Computed values

A Si dangling bond (backed by three Si, a centre of the Pb family) near the interface of SiO2 on Si(001) under 1.5% biaxial tension (0.9 Å into the Si from interface 1, Fermi level at the VBM of Si, against H2 molecules) was studied in HISS (remark: one site in one model; not checked against measurements), where its E^f (q = +1), H-passivated site as reference equals 1.27 eV, its E^f (q = 0), H-passivated site as reference equals 1.25 eV and its E^f (q = -1), H-passivated site as reference equals 2.38 eV.
HfO2 (space group P21/c) (baddeleyite phase, a < b < c, β = 100°, uniaxial compression along [100], all other stress components relaxed) was studied in RPBE, where its compressive true stress σ_true at 12% compressive strain equals 18.1 GPa, its compressive true stress σ_true at 14% compressive strain equals 18.0 GPa and its compressive true stress σ_true at 16% compressive strain equals 16.4 GPa.
Within r2SCAN, SiGe (F-43m) with Pb on 6.25% of the Ge sites (1.5×10²¹ cm⁻³) (ordered alloy, periodic array of neutral dopants, at the undoped r2SCAN lattice, no spin-orbit coupling) (remark: not checked against measurements) is found to have an Ec(L) − E_CBM in the undoped host of 0.421 eV and a change from undoped to doped in the band-edge-referenced energy of the L conduction valley of 0.026 eV.
Within rev-vdW-DF2, SiH3SiH2(ads) on the mixed Mo–Si termination of tetragonal MoSi2(110) (remark: an adsorbate has partly split) is found to have a q_ads (Bader) of -0.53 e, a work function shift on adsorption at 1 adsorbate per 1.25 nm² of 0.00 eV and a harmonic ν_max of the adsorbate of 2111 cm^-1.
the gas-phase reaction BH2(OMe) → BH2 + OMe was studied in PBE0-D3(BJ) (remark: not checked against measurements), where its bond dissociation enthalpy at 298 K equals 566.0 kJ/mol and its reaction entropy ΔSr (298 K, 1 bar) equals 160 J/(mol K).
Within HSE06 on r²SCAN geometries, an O atom (bonded to 3 In and 1 Ga; 3.22 Å from the defect) at an O vacancy (charge +2; the missing O was bonded to 3 In and 1 Ga; nearest metals Ga at 2.1 Å, In at 2.2 Å, In at 2.6 Å, In at 2.6 Å and Ga at 3.3 Å) in amorphous indium gallium oxide with an atomic In:Ga ratio of 2:1 (remark: such values missed their lab check; a learned potential made the glass) is found to have an electric quadrupole coupling constant C_Q of the O-17 nucleus of 3.38 MHz.
The model's 68 O atoms bonded to three Al in the amorphous Al2O3 in a stack of a-Al2O3 between tungsten (110) contacts was studied in PBEsol on r²SCAN geometries (remark: atoms' shifts narrowly missed their lab check; one small model of the interface; the stack has a lower, rebuilt form; the shift's zero is unsure by a few tenths of an eV), where its average O 1s binding energy shift without final-state screening, with zero at the mean line in amorphous Al2O3 at a distance of 3 to 5.5 Å from the metal equals -0.06 eV, its lowest O 1s binding energy shift in the initial-state approximation, relative to the average binding energy in amorphous Al2O3 at 3–5.5 Å from the metal equals -0.66 eV and its highest oxygen 1s core-level binding-energy shift (initial state) from the average over the amorphous Al2O3 region 3 to 5.5 Å from the metal equals 0.66 eV.
Within HSE06, V_O near the interfaces of a Hf0.5Zr0.5O2/SiO2 bilayer on Si(001) (0.8 Å into the amorphous SiO2 from interface 3, the second interface of SiO2 with Hf0.5Zr0.5O2, at a site bonded to 1 Hf + 1 Si + 1 Zr) (remark: one site in one model; a metastable level; not converged with the cell's size; this method missed its lab check) is found to have a thermodynamic charge-state transition energy (+2/+1) from the top of the silicon valence band of 0.46 eV, a trap depth below the Si conduction band, +2/+1 transition of 0.66 eV, a (+2/+1) charge transition level above the a-Hf0.5Zr0.5O2 VBM of 3.75 eV, an E_CBM(a-Hf0.5Zr0.5O2) − ε(+2/+1) of 1.56 eV, a (+2/+1) charge transition level above the a-SiO2 VBM of 4.31 eV and an E_CBM(a-SiO2) − ε(+2/+1) of 3.16 eV.
The reaction B-O + H2O → B-OH + H-O of one molecule with one B-O bond in borophosphosilicate glass (BPSG) with 3 B and 2 P atoms per 14 Si atoms (Si28B6P4O75 cell) (at a representative 1.37 Å B–O bond, attacked B coordinated by 3 O, leaving O by 1 B and 1 Si, B–O–Si angle 138°) was studied in r²SCAN+rVV10 (remark: the glass is a bond-switching model), where its zero-point energy correction to the pre-reaction complex energy (relative to the free gas and the empty glass) equals 0.10 eV, its ΔE_ZPE at the TS (vs. free gas + empty glass) equals -0.01 eV and its ΔE_ZPE for the reaction (starting from the free gas and the empty glass) equals 0.11 eV.
Within LAK on r²SCAN geometries, a Ga atom (bonded to 4 O; 2.48 Å from the defect) at interstitial H (charge -1; as a hydroxyl; nearest metals Ga at 2.5 Å, Zn at 2.7 Å, In at 2.7 Å, Zn at 3.1 Å and In at 3.2 Å) in a-InGaZnO (In:Ga:Zn = 4:1:1) (remark: such values missed their lab check; a learned potential made the glass; it may ionize in a larger cell; metals trap two of the electrons, and in HSE06 such forms are almost never as stable as charge +1) is found to have a ⁷¹Ga quadrupolar coupling constant C_Q of 21.7 MHz.
Ru_Sc in Al3Sc(111) (Al/Sc-terminated, site depth 0.2 Å) was studied in BEEF-vdW on rescaled rev-vdW-DF2 geometries (remark: the same calculation in rev-vdW-DF2 missed its lab check on pure metals), where its substitutional energy of Ru at the Sc site (μ_Ru and μ_Sc from the pure solids) equals 0.31 eV and its E_seg (vs. equivalent site 4.9 Å deep, negative when this site is preferred) equals -1.11 eV.
P at an interstitial site (P(i)) in beta-Si3N4 (space group P63/m) (best-case growth conditions for incorporation, μ_P = 0 eV with the elemental standard state as zero) was studied in r²SCAN with HSE06 band edges (remark: a lower state may be missing; not checked against measurements), where its formation energy with the Fermi level at midgap equals 5.98 eV.
The initial uptake of HfCl4 after the inhibitor trimethoxy(propyl)silane (100 Pa; a layer with a one-molecule gap in each cell wherever it stays) on bare Pt(111) surface relative to amorphous SiO2 with 4.1 OH nm⁻² (precursor pressure at the surface 10 Pa) was studied in transition-state theory on optB88-vdW//r²SCAN+rVV10 (no better than guessing on published processes) (remark: r2SCAN+rVV10 missed its lab check on sticking probabilities; first steps on ideal surfaces, not a film's selectivity; one patch of a glass that a learned potential made; the limits are for a further step that takes 1 s or no time; the slab has a lower form; this approach missed its lab check on selectivity; uptake on Pt(111) is rough), where its lower bound on log10 of the ratio of uptake rates, Pt(111) to SiO2, at 250 °C equals -3.1, its lower bound on log10 of the ratio of uptake rates, Pt(111) to SiO2, at 350 °C equals -5.2, its upper limit of log10 of the uptake rate on Pt(111) over that on SiO2 at 250 °C equals 0.0 and its upper limit of log10 of the uptake rate on Pt(111) over that on SiO2 at 350 °C equals 0.0.
the gas-phase dissociative electron attachment e⁻ + In(SiH3)2 → In(SiH3)⁻ + SiH3 was studied in PBE0-D3(BJ)//ωB97X-D3(BJ) (remark: not checked against measurements), where its thermodynamic threshold (T = 0 K) equals 0.51 eV.
O2 adsorbed at the bare (101) facet of anatase-phase TiO2 (adsorbed as the whole molecule, 0.86 per square nanometre) was studied in HSE06-D3//r²SCAN+rVV10 (remark: not checked against measurements), where its binding energy to the surface (negative if bound) equals -0.17 eV.
An O atom (neighbours Ga at 1.85 Å (which has 3 O), Ga at 1.85 Å (4 O), Zn at 2.02 Å (4 O); 5.17 Å from the defect) at an O vacancy holding one H (charge 0; as H on metal; the missing O was bonded to 2 Ga and 2 Zn; nearest metals Ga at 1.8 Å, Zn at 2.6 Å, Zn at 2.8 Å, Zn at 3.3 Å and Ga at 3.4 Å) in amorphous gallium zinc oxide with an atomic Ga:Zn ratio of 1:2 was studied in r2SCAN (remark: not checked against measurements; a learned potential made the glass; this form is never the stable one in HSE06), where its A_iso(¹⁷O) equals -32.8 MHz, its principal value of A(¹⁷O) with the smallest magnitude equals -20.9 MHz, its intermediate-magnitude principal value of the ¹⁷O hyperfine tensor equals -21.2 MHz and its ¹⁷O hyperfine tensor eigenvalue of greatest magnitude equals -56.4 MHz.
the reaction CH2CNHCH* → CH2CNHC* + H* on Co/Si-terminated CoSi(100) was studied in rev-vdW-DF2 (remark: not checked against measurements), where its reaction energy with each species adsorbed separately equals 0.64 eV.
The removal of one surface atom as CH3(g) on initially unpassivated, dimerized diamond (100) in the symmetric (2×1) structure, after adsorbing 23.7 hydrogen atoms per nm² (1.01 nm² surface cell) was studied in HSE06//r²SCAN+rVV10 (remark: not checked against measurements; a rebuilt layer, which a real surface needn't reach; an upper bound; r2SCAN+rVV10's magnetism here may be an artefact), where its lowest-energy removal cost among the sites examined, any ligands taken off the surface equals 3.84 eV.
the gas-phase dissociative electron attachment e⁻ + Mo(O)Et → MoO + C2H5⁻ was studied in CCSD(T)//ωB97X-D3(BJ) (remark: not checked against measurements; some of this molecule's thresholds have a large triples correction), where its thermodynamic threshold (T = 0 K) equals 2.96 eV.
Ba on Al's site in α-Al2O3 (space group R-3c) (charge -1, Ba relaxed off the site) was studied in PBEsol, where its barium–oxygen separation (3 closest O atoms neighbouring Ba or its initial position) equals 2.21 Å, its longitudinal force constant between Ba and each of the 3 nearest O atoms neighboring it or its starting site equals 14.2 eV/Å², its distance r(Ba–O) to the 4th–6th closest O (counting the neighbours of Ba and those of its starting position) equals 2.58 Å and its longitudinal spring constant between barium and its 4th through 6th nearest oxygen atoms among the neighbors of its relaxed and initial positions equals 3.1 eV/Å².
a system of two uncharged Tl atoms in free space (lowest state found, E_int/Vnn, with Vnn the nuclear repulsion energy) was studied in scalar-relativistic r²SCAN (remark: not checked against measurements; lacks spin-orbit coupling, which matters here), where its screening function at an interatomic distance of 2 Å equals 0.000103, its screening function at an interatomic distance of 2.2 Å equals 2.88e-05, its screening function at an interatomic distance of 2.4 Å equals -7.71e-06 and its screening function at an interatomic distance of 2.6 Å equals -2.46e-05.
Within scalar-relativistic r²SCAN, an isolated Be⁰–V⁰ atom pair (lowest state identified, negative values mean the vanadium end is negative) is found to have a μ(R = 0.7 Å) of 3.06 D, a μ(R = 0.8 Å) of 3.43 D, a μ(R = 0.9 Å) of 3.68 D, a μ(R = 1 Å) of 3.81 D, a μ(R = 1.1 Å) of 3.82 D and a μ(R = 1.2 Å) of 3.68 D.
Within transition-state theory on optB88-vdW//r²SCAN+rVV10, the reaction [C8H17S]* + Mo(CO)6 → [C8H17S]Mo(CO)5* + CO at a full inhibitor layer of 1-octanethiol (bound by OctSH → C8H17S* + ½ H2; 5.9 per nm²) on bare molybdenum(110) (10 Pa gas pressure, 1.54 nm² cell) (remark: not checked against measurements; a higher saddle may lie on the way; from a constrained structure, not a true saddle; other bonds change too; the top may be a constrained point on the way into the layer; with estimated vibrations) is found to have a log10 of the net turnover frequency in s⁻¹ at 150 °C, neglecting competing reactions of -44.5, a log10 of the net turnover frequency in s⁻¹ at 250 °C, neglecting competing reactions of -36.7 and a log10 of the net turnover frequency in s⁻¹ at 350 °C, neglecting competing reactions of -31.3.
A surface O atom (bonded to Si, and to Si of the adsorbate; 0.4 Å below the adsorbate-free surface's top heavy atom) beside the adsorbed product of the step O-SiCl3* + H2O → O-SiCl2(OH)* + HCl (earlier: SiCl4 binds at O-H and loses Cl as HCl) on amorphous SiO2 bearing 4.1 OH groups per square nanometer (0.69 nm⁻² coverage) was studied in r²SCAN ΔSCF on r²SCAN+rVV10 geometries (remark: its lab check passed, but had no case like this; one small patch, and a learned potential made the glass; the surface is metastable, as it has a lower form; the product may have lower forms), where its BE(O 1s) relative to E_vac of the surface prior to adsorption (single-line experimental calibration) equals 538.30 eV, its EB(O 1s) − EB(substrate O 1s) equals 0.09 eV, its initial-state contribution to the substrate-referenced oxygen 1s binding-energy shift equals 0.02 eV and its final-state component of the O 1s CLS (referenced to the substrate line) equals 0.07 eV.
Within PBEsol, 6-atom Au cluster on the TiN(111) surface terminated with a monolayer of O substituting for the next N layer (most favorable adsorption geometry found, cluster unreacted with the surface) (remark: the same calculation in r2SCAN+rVV10 missed its lab check; a larger cell may hold a lower, longer shape; rests on an intact structure that is metastable against reacting with the surface; an idealized termination) is found to have a per-atom dissociation energy of the supported cluster into isolated adatoms of 1.82 eV, an E_(N−1) + E1 − EN (adsorbed clusters and isolated adatom) of 2.15 eV, a fragmentation energy, N → 4 + 2 atoms, both fragments adsorbed of 2.40 eV and a fragmentation energy, N → 3 + 3 atoms, both fragments adsorbed of 1.97 eV.
Within RPA@PBEsol//r²SCAN+rVV10, AlCl3 on the wurtzite ZnO(10-10) facet, hydroxylated with 3.0 terminal and 3.0 bridging OH per nm² and carrying 3.0 H2O per nm² (adsorbed as the whole molecule, 0.75 per square nanometre) (remark: not checked against measurements; counts from the monomer, though the vapour can be largely dimers; a bond of the surface opens) is found to have a binding energy to the surface (negative if bound) of -2.25 eV.
Within r2SCAN, Mo at the Σ7 (21-30)[0001] symmetric tilt grain boundary in hcp Ru (1.64 solute atoms per nm²) (remark: this method missed its lab check) is found to have a strongest-binding-site segregation energy, relative to the most stable site in bulk Ru (negative if bound) of -0.41 eV.
The etch step *AlF + *F → AlF2(g) (the Al is an adatom, and takes F from the terrace) on RuAl(110) with 9.0 F per nm² on its terrace (1.00 nm² cell) was studied in RPBE//r²SCAN+rVV10 (remark: not checked against measurements; its electronic state is in doubt; r2SCAN+rVV10's magnetism here may be an artefact), where its transition-state energy relative to the initial state of the path equals 0.05 eV and its activation energy of the reverse reaction, measured from the adsorbed products equals 0.39 eV.
An In atom (neighbours O at 2.06, 2.10, 2.13 and 2.17 Å; H at 1.85 Å; nearest metal Ga at 3.10 Å; 1.85 Å from the defect) at an O vacancy holding one H (charge +1; as H on metal; the missing O was bonded to 2 In and 1 Zn; nearest metals In at 1.9 Å, In at 2.2 Å, Zn at 3.0 Å, Ga at 3.2 Å and In at 3.7 Å) in a-InGaZnO (In:Ga:Zn = 3:1:1) was studied in HSE06 on r²SCAN geometries (remark: such values missed their lab check, which had only other elements; a learned potential made the glass; includes a lasting rearrangement of the glass), where its C_Q (e²qQ/h) of ¹¹⁵In equals 137 MHz and its EFG tensor asymmetry equals 0.80.
gaseous MoF5I was studied in PBE0-D3(BJ), where its shortest center-to-ligand Mo-F distance equals 1.825 Å, its longest Mo–F distance from central atom to ligand equals 1.836 Å, its Mo-I internuclear separation (center-ligand) equals 2.618 Å, its intrinsic atomic orbital partial charge on the central molybdenum equals 2.08 e and its net atomic charge of the central molybdenum atom by Bader partitioning equals 3.01 e.
An In atom (bonded to 5 O; 3.88 Å from the defect) at an O vacancy (charge +2; the missing O was bonded to 3 In and 1 Zn; nearest metals In at 2.3 Å, Zn at 2.5 Å, In at 2.7 Å, In at 3.2 Å and In at 3.3 Å) in amorphous In-Zn oxide (In:Zn = 1:2) was studied in HSE06 on r²SCAN geometries (remark: such values missed their lab check, which had only other elements; a learned potential made the glass), where its C_Q (e²qQ/h) of ¹¹⁵In equals 181 MHz.
w-GaN:Gd with Gd at 25% of cation sites (cell and ions relaxed to zero stress, single Ga36Gd12N48 SQS cell) was studied in HSE06 on r²SCAN+rVV10 geometries (remark: this method missed its lab check; 4f levels left out), where its calculated band-gap energy (counting any defect levels) equals 2.93 eV.